Compound; Symmetry; Functional; Formation enthalpy [eV/atom]
tetragonal Y7Mg3H8; #123; r²SCAN; -0.57
FeSc4I4; Ibam; r2SCAN+rVV10; -0.96